DFT results

TaRuCu4 in F-43m, cubic by GGA-PBEsol → lattice parameter a 6.675 Å, volumetric mass density 11.97 g/cm^3, avg. NN distance r_NN 2.492 Å, mean bond length at the Cu site for 6-fold coordination 2.360 Å
Ba3WO6 in P21/c, N substituting for O (site 1 of 3), 4.17% N by HSE06 → lattice parameter a 6.135 Å, unit-cell parameter b 6.275 Å, c-axis lattice parameter 10.64 Å, avg. dopant–NN distance 1.975 Å, ΔV/V (per-atom volumes) 0.550 %